Simulation summary

MoW2Si6 (space group #71), (001)-oriented surface, slab thickness = 9.7 Å by PBE -> E_surf 2.69 J/m^2
calcium copper oxychloride (space group #139), (100)-oriented surface, slab thickness = 5.7 Å by LDA (remark: doubtful) -> N(E) within ~0.2 eV of EF 0.276 states/eV per atom
Zr2CSi (space group #26) by PBEsol -> N(E) within ~0.4 eV of EF 0.306 states/eV per atom
SnMn3 (space group #194) by RPBE (remark: doubtful) -> N(E) within ~0.2 eV of EF 0.814 states/eV per atom, electron spin polarization in an energy window around EF 1.78 %
GaAlPSb (space group R3m), (11-20) surface, 6.2 Å film by PBE -> E_surf 0.57 J/m^2
VSeTe (space group #164), free-standing 2D crystal, 2-layer stack by rev-vdW-DF2 -> mean NN distance 2.561 Å, vertical distance between the top and bottom atoms 9.752 Å, mean layer spacing 6.303 Å
Zn2MgO3 (space group #44), neutral vacancy on the O sublattice (V_O) (site 1 of 3), in-plane biaxial strain of +1%, (100) orientation (pseudocubic {110}), 30-atom simulation cell, elemental phases as reference by r2SCAN (remark: doubtful: it includes the strain energy of another functional's geometry) -> formation energy 4.27 eV
NiCu3 (space group #221), (111)-oriented surface, slab thickness = 4.1 Å by SevenNet-l3i5 (machine-learned potential) -> E_surf 1.35 J/m^2